Computed values

monocalcium aluminate [P2_1/m] / r²SCAN, harmonic / lowest optical phonon at Γ (negative if imaginary) by r2SCAN: 157 cm⁻¹ / highest phonon at Γ without the LO shift by r2SCAN: 756 cm⁻¹ / lowest phonon among the waves that double the cell (negative if imaginary) by r2SCAN: 76 cm⁻¹ / most imaginary phonon (negative, or 0 if there is none) by r2SCAN: 0 cm⁻¹ / top of the phonon spectrum by r2SCAN: 843 cm⁻¹ / mean phonon frequency by r2SCAN: 444 cm⁻¹
FeSi-type manganese monosilicide, (100) face / r²SCAN / adsorption energy of H by r2SCAN: -0.32 eV / adsorption energy of S by r2SCAN: -1.49 eV / adsorption energy of H less that of S by r2SCAN: 1.17 eV
CsNaTe [P4/nmm], (001) face / r²SCAN+rVV10 / semilocal electron affinity: 0.22 eV / semilocal ionisation energy: 2.95 eV
Ni4SnGe3 [P2_1/m] / r²SCAN / volume: 14 Å³/atom
Sc3PtGe3 [C2/m], (113) face / r²SCAN / surface energy: 1.3 J/m2
Hf2Zn3 [Cmcm] / r²SCAN / net magnetic moment: 0.0 μB/atom
Pb5Bi3 [Amm2], (122) face / r²SCAN+rVV10 / surface energy: 0.4 J/m2
Ni5B2 [C2/c], interstitial Al / r²SCAN (remark: with the framework broken) / binding energy of one added Al atom: -1.28 eV
Ba3Zn5In2O11 [F-43m], (110) face / r²SCAN / surface energy: 1.4 J/m2
La2Rh2In [P4/mbm] / r²SCAN / surface energy of the lowest termination of the easiest face: 0.60 J/m² / work function of the lowest termination of the easiest face: 2.75 eV
Hf2CuGa3 [Cm], (010) face / r²SCAN / work function: 4.4 eV
Co5Al6 [Immm] / PBEsol / formation energy: -0.6 eV/atom
platinum diselenide [R-3m] / r²SCAN / shear modulus: 18 GPa / Young's modulus: 44 GPa
ScCoB2 [Pnma] / r²SCAN / surface energy of the lowest termination of the easiest face: 2.28 J/m² / work function of the lowest termination of the easiest face: 2.80 eV
CuTi8O10(O2)(SO4)7 [P1] / r²SCAN / net magnetic moment: 0.0 μB/atom
Bi14Mo5O36 [C2] / DD-r²SCANH with spin-orbit coupling / computed band gap: 4.0 eV